Simulation summary

Task: estimate the PBEsol result for Ag3Ni5 (Fmmm, #69) ([100] axis strained by -3.6%, remaining dimensions unchanged).
Answer: magnetization M 0.25 μB/atom

Q: What does rMGGAC give for Co3FeN (Pm-3m, #221) (under uniaxial strain of +2.4% in the [110] direction)?
A: The magnetization M is 1.62 μB/atom.

Q: What does HSE12 give for BaFeP2Pt (F222, #22) (under uniaxial strain of -4.5% in the [110] direction)?
A: The magnetization M is 0.00 μB/atom.

Q: What does r2SCAN give for Ga2Mn3Si (Cmmm, #65)?
A: The magnetization M is 1.31 μB/atom.

Q: What does HSE06 give for LiEuBi (P63/mmc) (on the lattice of LiBaBi)?
A: The magnetization M is 2.33 μB/atom.

Task: estimate the r2SCAN result for Nb6Cu7 (R-3m) (on the lattice of Nb6Pt7).
Answer: magnetization M 0.20 μB/atom

Q: What does PBEsol give for RhNi4 (I4/mmm) (+2% biaxial strain in the (001) plane)?
A: The magnetization M is 0.64 μB/atom.

Q: What does HISS give for AgCo (P4/nmm, #129) (in the CoPt lattice)?
A: The magnetization M is 0.97 μB/atom.

Task: estimate the LDA result for Mn2Co4AlGe (P4/mmm) (+3% uniaxial strain along [001]).
Answer: magnetization M 1.13 μB/atom

Q: What does r2SCAN give for Al3Co4Nb (I4/mmm, #139) (ε_biax = +1% in the (001) plane)?
A: The magnetization M is 0.28 μB/atom.

Q: What does OFR2 give for CeAu4ZnGa (P42/mmc)?
A: The magnetization M is 0.12 μB/atom.

Q: What does PBEsol+SOC give for Pd3NiAu2 (P4/mmm)?
A: The magnetization M is 0.22 μB/atom.

Q: What does PBE give for Mn5Rh3Y2 (Cmc2_1, #36)?
A: The magnetization M is 0.31 μB/atom.

Task: estimate the r2SCAN result for Br6CsRuTl (P4_2/mmc, #131).
Answer: magnetization M 0.22 μB/atom

Q: What does PBEsol give for Cd3V (Pm-3m, #221) (under uniaxial strain of -1.5% in the [110] direction) (remark: not the ground state; doubtful: the cells may be in different spin or electronic states, so their differences needn't come from the stated change)?
A: The magnetization M is 0.00 μB/atom.

Task: estimate the PBEsol result for Fe4NiPt3 (C2/m, #12).
Answer: magnetization M 1.60 μB/atom